Computed values

We ran dielectric-dependent range-separated hybrid r²SCAN on Ni-for-Mo substitution in a freestanding 2H-phase MoS2 monolayer and found that its most stable charge with Fermi level in mid gap is 0.00 e, its highest stable charge is 1 e and its lowest stable charge is -1 e.
We ran r²SCAN+rVV10 on isolated selenium adatom on an unsupported 2H-WSe2 monolayer and found that its most stable charge with Fermi level in mid gap is 0.00 e.